| formula | space group | system | method | result |
|---|---|---|---|---|
| LiReO3 | R3c | (11-20) surface, 5.1 Å film | DFT (r2SCAN) | work function 3.93 eV |
| L10 VRh | - | substitutional Ge on the Rh site, 1 out of 16 | r²SCAN-L | density of states within about 0.4 eV of the Fermi level 1.022 states/eV per atom |